Calculated properties

Crystal & Space group & Case & Method & Remark & Formation energy E$_{f}$ [eV] \\
\hline
Pb$_{4}$CdSTe$_{4}$ & C2/m & neutral Te antisite on the Pb site (next to 3 S and 3 Te), relative to the pure elements, supercell of 30 atoms & HSE06 hybrid DFT & doubtful: it includes the strain energy of another functional's geometry & 1.81 \\
Zn$_{2}$HfO$_{4}$ & Imma & neutral O vacancy (next to 2 Hf and 2 Zn), relative to the pure elements, supercell of 28 atoms & r2SCAN meta-GGA & - & 5.73 \\
Au$_{8}$Ag$_{3}$In$_{2}$ & Cmmm & neutral Ag antisite on the In site, relative to the pure elements, supercell of 26 atoms & PET-MAD-S 1.6 (machine-learned potential) & - & 0.85 \\
Sr$_{2}$Rh$_{3}$PdGe$_{4}$ & P-4m2 & neutral Ge vacancy (site 2 of 3), relative to the pure elements, supercell of 30 atoms & DFT (PBEsol) & - & 1.80 \\
KAuHgS$_{2}$ & P-1 & neutral Ar in an interstitial position, relative to the pure elements, supercell of 30 atoms & PBEsol+D3(BJ) & doubtful: it includes the strain energy of another functional's geometry & 1.11 \\
Hf4SSe3Te4 & Pm & neutral Se-on-Te antisite (site 2 of 4), 24-atom cell, from the pure elements & HSE06+D3(BJ) & doubtful: it includes the strain energy of another functional's geometry & -0.76 \\
MgZrPd & P31m & neutral Pd vacancy (9-fold site), relative to the pure elements, supercell of 27 atoms & HSE06 hybrid DFT & doubtful: it includes the strain energy of another functional's geometry & 3.07 \\
PtSe & P4$_{2}$/m & neutral Pt self-interstitial, 32-atom host supercell, Pt-rich regime & HSE06 hybrid DFT & doubtful: it includes the strain energy of another functional's geometry & 3.16 \\
LaAg$_{5}$Zn$_{7}$ & C2 & neutral Zn vacancy (next to 5 Ag, 2 La and 5 Zn), relative to the pure elements, supercell of 26 atoms & HSE06 hybrid DFT & doubtful: it includes the strain energy of another functional's geometry & 0.60 \\
V$_{4}$C$_{3}$ & Cmmm & neutral C vacancy (site 2 of 2), 28-atom host supercell, V-rich regime & DFT (PBEsol) & - & -0.62 \\
ZrPtIn$_{5}$ & P4/mmm & neutral In vacancy (11-fold site), relative to the pure elements, supercell of 28 atoms & r²SCAN+SOC & doubtful: it includes the strain energy of another functional's geometry & 0.22 \\
ScSnO$_{2}$ & R-3m & neutral Sc vacancy, relative to the pure elements, supercell of 28 atoms & r2SCAN meta-GGA & - & 8.61 \\
FeCo$_{2}$S$_{4}$ & I4$_{1}$/amd & neutral Fe antisite on the Co site, relative to the pure elements, supercell of 28 atoms & DFT-LDA & doubtful: it includes the strain energy of another functional's geometry & 0.13 \\
TiNbGaC & P-6m2 & neutral Ti-on-Nb antisite, 32-atom cell, from the pure elements & HSE06 hybrid DFT & doubtful: it includes the strain energy of another functional's geometry & -0.36 \\
IrIn$_{3}$ & Cmcm & neutral In vacancy (3-fold site), 24-atom host supercell, In-rich regime & PET-MAD-S 1.6 (machine-learned potential) & - & 1.52 \\
Pb$_{4}$AsI$_{5}$ & P-1 & neutral Pb vacancy (next to 1 As and 5 I), relative to the pure elements, supercell of 30 atoms & MACE-MPA-0 (machine-learned potential) & - & 1.34 \\